At the r²SCAN level, Ru substituting for Ir in Sr5Ir3O12 [P-62m] (1 in 6) (remark: doubtful: the cells may be in different spin or electronic states, so their differences needn't come from the stated change) shows an a-axis length of 9.832 angstrom, a unit-cell parameter c of 3.287 angstrom, an average nearest-neighbor distance at the 6-coordinate dopant site of 2.035 angstrom and a relative change in mean atomic volume of 0.569 %. At the r²SCAN level, the point defect Co_Cu in CuRh2 [P-3m1] (1 in 9) shows an a-axis length of 2.665 angstrom, a unit-cell parameter c of 6.413 angstrom, an average nearest-neighbor distance at the 12-coordinate dopant site of 2.637 angstrom and a relative change in mean atomic volume of 0.051 %. According to r²SCAN, the point defect S_Se (site 1 of 3) in Sc6SbSe5 [C2/m] (1 in 20) has an a-axis length of 6.760 angstrom, a b-axis lattice constant of 11.72 angstrom, a unit-cell parameter c of 6.774 angstrom, an average nearest-neighbor distance at the 6-coordinate dopant site of 2.545 angstrom and a relative change in mean atomic volume of -0.481 %. At the GGA-PBEsol level, the point defect As_P in PdFeP [P4/nmm] (1 in 8) shows an a-axis length of 3.599 angstrom, a unit-cell parameter c of 5.789 angstrom, an average nearest-neighbor distance at the 5-coordinate dopant site of 2.306 angstrom and a relative change in mean atomic volume of 1.324 %.